Simulation summary

At the PBEsol ΔSCF on r2SCAN+rVV10 geometries level, a C atom (bonded to 2 H, C and Ga; C-C 1.52 Å, C-Ga 2.07 Å) of intact adsorbed GaEt3 on bare Ge(100) slab with p(2×2) dimer buckling (adsorbate coverage of 0.78 per nm²) (remark: its lab check passed, but had no case like this; at best metastable, as a reacted form is lower) shows a C 1s core-level binding energy (CLBE, from the surface's pre-adsorption vacuum level, aligned to one measured peak) of 288.24 eV. At the LC-ωPBE-D3(BJ)/SMD//B3LYP-D4 level, the aqueous oxidation of the Si-H bond of SiH-H on an edge of a ten-atom cage cut from silicon and capped with H, as on a (100) face (a cluster model of silicon) by H2O2 with NH3 (3 further explicit waters, etchant at 1 mol/L, its parts already together, multistep oxidation) (remark: this method missed its lab check) shows a relative Gibbs energy of the pre-reactive complex (25 °C, separated reactants as zero) of 27.6 kJ mol⁻¹, a relative Gibbs energy of TS1 (Si-O formation, 25 °C, separated reactants taken as zero) of 66.1 kJ mol⁻¹, a relative Gibbs energy of the intermediate adduct (25 °C, separated reactants taken as zero) of 59.9 kJ mol⁻¹, a Gibbs energy at 25 °C of the second activated complex (formation of H–O, scission of Si–H and O–O, transfer of hydrogen) taking the separated reactants as zero of 131.4 kJ mol⁻¹ and a relative Gibbs energy of the post-reaction complex (25 °C, separated reactants as zero) of -391.6 kJ mol⁻¹. According to rev-vdW-DF2, the dissociation of adsorbed Si2H6 into SiH3SiH2* and H* on Ir(211) bearing 1.6 hexafluoroacetylacetonate per nm² (1.82 nm² cell, hfac: hexafluoroacetylacetonate) (remark: this method missed its lab check on clean surfaces' barriers; it may split as it lands) has a forward activation barrier from the adsorbed reactant of 0.18 eV. According to PBEsol, polar orthorhombic (Pca21) ZrO2 (clamped to the polar phase's (011) plane at +2% biaxial strain, in its own lowest orientation) (remark: not checked against measurements) has a min(a_pc, b_pc, c_pc) of 5.054 Å, a median of the three pseudocubic lattice parameters of 5.087 Å and a pseudocubic long-axis length of 5.362 Å.